DFT results

LaAgIn3 (C2/m, #12); r2SCAN; absorption of a small sphere in water (400 to 700 nm) 13 μm²/μm³; absorption of a small sphere in water (700 to 1350 nm) 3.6 μm²/μm³
Y6NiBr10 (P-1, #2); r2SCAN+rVV10; hole mass (at 10° from b) 0.82 m_e; hole mass (at 23° from the normal to the bc plane) 2.1 m_e; hole mass (at 8° from the normal to the ab plane) 6.6 m_e
Rb3RhF7 (Cm, #8); r2SCAN; field gradient Vzz (Rh) -25.9 ×10²¹ V/m²; field gradient's asymmetry (Rh) 0.04
Y2Pd4SnGe3 (P-4m2); r2SCAN; absorption of a small sphere in water (400 to 700 nm) 23 μm²/μm³; absorption of a small sphere in water (700 to 1350 nm) 5.8 μm²/μm³
La2Ru3Ir (R-3m); r2SCAN; colour CIELAB (L*) 84; colour CIELAB (a*) 2; colour CIELAB (b*) 7; colour CIELAB (C*) 7
Ba2(CN2)F2 (P-3m1, #164); r2SCAN; electron density of states mass 0.62 m_e; effective density of conduction states at 300 K 1.2e+19 per cm³; distance to the next conduction band 1.52 eV; hole mass 20 m_e; hole density of states mass 26 m_e; effective density of valence states at 300 K 3.4e+21 per cm³
CrNi2Pt8 (C2/m, #12); r2SCAN; net moment 0.02 μB per atom
Sc5TiPd6 (Immm, #71); r2SCAN; unscreened plasma energy of free electrons 5.00 eV; least unscreened plasma energy over polarisations 4.44 eV; lowest plasmon 10.79 eV; plasmonic quality −ε1/ε2 at 633 nm 0.86; sunlight absorbed by an opaque piece 40 %; daylight through a 10 nm film 59 %
ZrFe4Ir (F-43m, #216); r2SCAN; sizes of spin moments (with spin-orbit coupling, Zr) 0.39 μB; sizes of spin moments (with spin-orbit coupling, Fe) 2.74 μB; sizes of spin moments (with spin-orbit coupling, Ir) 0.84 μB; net spin moment (with spin-orbit coupling) 10.73 μB per formula unit
Ru2ZrGe (Fm-3m, #225); r2SCAN; gap slope with pressure 3.8 meV/GPa; calculated gap slope with log volume -0.85 eV; calculated least direct gap slope with log volume -1.02 eV; hydrostatic bulk modulus 223 GPa
Ce4NpS10 (I4/m); HSE06; calculated band gap 1.73 eV
RuIr5B4 (C2/m, #12); r2SCAN; plasma frequency 6.78 eV; rms Fermi velocity 8.27 ×10⁵ m/s; resistivity times mean free path 9.07 ×10⁻¹⁶ Ω m²; lowest plasma frequency 6.09 eV; highest plasma frequency 7.61 eV; resistivity times mean free path along best axis 6.66 ×10⁻¹⁶ Ω m²
SrAg6Ga2 (P4/mmm, #123); r2SCAN (remark: metallic, and in good metals electrons carry most of the heat); bulk over shear modulus 3.80; longitudinal sound speed 3.46 km/s; transverse sound speed 1.53 km/s; mean sound speed 1.72 km/s; Debye temperature 190 K; minimum lattice thermal conductivity 0.50 W/(m K)
FeZn3 (Pm-3m); r2SCAN; mean Bader basin volume (Fe) 12.8 Å³; mean Bader basin volume (Zn) 13.1 Å³
TaAsO4 (P-1, #2); r2SCAN; electron density of states mass 1.7 m_e; effective density of conduction states at 300 K 5.6e+19 per cm³; distance to the next conduction band 0.19 eV; hole mass 2.5 m_e; hole density of states mass 2.7 m_e; effective density of valence states at 300 K 1.1e+20 per cm³
Sc3Rh2Ga4 (C2/m); r2SCAN; states at the Fermi level per eV per atom of its element (Sc 3d) 0.62; states at the Fermi level per eV per atom of its element (Rh 4d) 0.41; states at the Fermi level per eV per atom of its element (Ga 4s) 0.030; states at the Fermi level per eV per atom of its element (Ga 4p) 0.36